Calculated properties

Task: estimate the PET-OMAD-S (machine-learned potential) result for Ca<sub>3</sub>Pd<sub>2</sub>Ga<sub>3</sub>Ge [P-62m].
Answer: bulk modulus B<sub>0</sub> 62 GPa

Q: What does GGA-PBEsol give for ScGa<sub>3</sub>Al<sub>3</sub>N<sub>7</sub> [R3m]?
A: The bulk modulus B<sub>0</sub> is 240 GPa.

Q: What does HSE give for SrPd<sub>4</sub>Ag [F-43m]?
A: The bulk modulus B<sub>0</sub> is 100 GPa.

Q: What does PET-OMat-S (machine-learned potential) give for PtPd2Ag6 [C2/m]?
A: The bulk modulus B<sub>0</sub> is 117 GPa.

Task: estimate the GGA-PBEsol result for Ga<sub>6</sub>SbAs<sub>5</sub> [P31m].
Answer: bulk modulus B<sub>0</sub> 67 GPa

Q: What does SevenNet-0 (machine-learned potential) give for Cd4HgO5 [I4/m]?
A: The bulk modulus B<sub>0</sub> is 128 GPa.

Q: What does MACE-MPA-0 (machine-learned potential) give for ZrPt<sub>4</sub>Hg<sub>4</sub> [I4/mmm]?
A: The bulk modulus B<sub>0</sub> is 140 GPa.

Task: estimate the GGA-PBEsol result for TaWGe<sub>2</sub>Si<sub>2</sub> [P4/mmm].
Answer: bulk modulus B<sub>0</sub> 195 GPa